Simulation summary

At the revPBE level, tetragonal WSiC<sub>2</sub> [No. 115] shows a volume of 12 Å³ per atom.
At the DFT-PBEsol level, NiZnSb [F-43m] shows a lattice constant a of 5.856 Å.
According to DFT-PBEsol, the (010) orthorhombic PtHfSi surface [No. 62] (film 3.9 angstroms in thickness) has a mean distance to the nearest neighbour of 2.537 Å, a distance between the film's outermost nuclei of 2.486 Å and a shortest distance between two atoms of 2.466 Å.
At the rev-vdW-DF2 level, a two-dimensional crystal of rhombohedral GeBiSbSe<sub>4</sub> [No. 160] (1 layer thick) (remark: doubtful) shows a work function of 5.9 eV.